Computed values

amorphous HfO2 with 6.7 OH/nm², reaction C6H6O3P* + H* → C6H6 + HO3P* at a full inhibitor layer of phenylphosphonic acid (bound by PhPO3H2 + OH* → PC6H5O3* + H* + H2O; 3.3 per nm²), simulation cell cross-section 1.19 nm² by transition-state theory on optB88-vdW//r²SCAN+rVV10 (remark: r2SCAN+rVV10 missed its lab check on layers' densities and losses; one patch of a glass that a learned potential made; other bonds change too) => log10(k_−1/s⁻¹) for the reverse step at 250 °C 7.5, Ea for desorption of the gaseous product (Arrhenius, 250 °C) 0.59 eV, decadic logarithm of the rate constant for release of the gaseous product from the surface in s⁻¹ at 250 °C 9.9
pristine W(110), reaction HfI4 → HfI3* + I* at a full inhibitor layer of aniline (bound by aniline → C6H6N* + ½ H2; 2.7 per nm²), less one molecule per cell,, cell footprint 1.48 nm², gas pressure set to 10 Pa by transition-state theory on r²SCAN+rVV10 (remark: not checked against measurements; other bonds change too; with estimated vibrations) => log10 of the site-normalized net reaction rate in s⁻¹ at 150 °C, with competing channels neglected 3.8, log10 of the site-normalized net reaction rate in s⁻¹ at 250 °C, with competing channels neglected 3.9, log10 of the site-normalized net reaction rate in s⁻¹ at 350 °C, with competing channels neglected 3.9